Sc₂CHF (P3m1, #156) | r2SCAN + SOC | magnitude of the valence-band spin splitting 0.00 meV | conduction-band spin splitting Δ_c 0.00 meV
LiAgBr2 (P3m1) | HSE06 | computed band gap 3.44 eV
RbMn₂Br₆ (C2/m, #12) | r2SCAN+U+rVV10 | n-type DOS effective mass 13 m_e | CB effective density of states at room temperature 1.1e+21 cm^-3 | energy separation to the next conduction band of the same spin 3.15 eV | effective mass of holes 10 m_e | hole DOS effective mass 11 m_e | N_V (300 K) 8.6e+20 cm^-3
AgMg₅O₆ (C2/m, #12) | r2SCAN | Pugh's ratio B/G 1.57 | longitudinal sound velocity 8.01 km s⁻¹ | transverse elastic wave velocity v_t 4.70 km s⁻¹ | mean sound velocity v_m 5.21 km s⁻¹ | Debye temperature T_D 721 K | κ_min 2.1 W m-1 K-1